r²SCAN gives Ba2BiAlTe5 (Pnma) a bulk elastic modulus of 24 GPa.
r²SCAN+U predicts that Mo2O6W (P4_2/mnm) has a bulk elastic modulus of 219 GPa.
r²SCAN gives C18Fe12Y11 (Pmm2) a bulk elastic modulus of 153 GPa.
r²SCAN gives skutterudite As3Ni a bulk elastic modulus of 104 GPa.